D022 AlNi3
functional: OFR2
mean atomic volume: 10.9 Å³ per atom

Ti5Se4 (I4/m)
functional: SevenNet-0 (machine-learned potential)
mean atomic volume: 18.7 Å³ per atom

Zr5Se4 (I4/m), +1% strain applied along the [110] axis
functional: r2SCAN
mean atomic volume: 22.3 Å³ per atom

NbScSr2O6 (Fm-3m)
functional: SevenNet-l3i5 (machine-learned potential)
bulk modulus B: 151 GPa

W5Mo5Nb2 (P2/c), biaxial ε_∥ = -0.5%, (001) plane
functional: r2SCAN
unit-cell edge length a: 6.321 angstrom
lattice constant b: 6.334 angstrom
c-axis length: 10.10 angstrom
calculated density: 13.72 g/cm^3
mean nearest-neighbour (NN) spacing: 2.727 angstrom
shortest Mo–neighbor distance in the first coordination shell: 2.700 angstrom

NbCsO3 (R3m)
functional: PBEsol
static ε_r: 13.4

β-Li3TaO4 (C2/c), at 5 GPa
functional: r2SCAN
conduction-band effective mass: 1.54 m_e

Pd2Co5 (C2/m)
functional: SevenNet-0 (machine-learned potential)
mean atomic volume: 12.4 Å³ per atom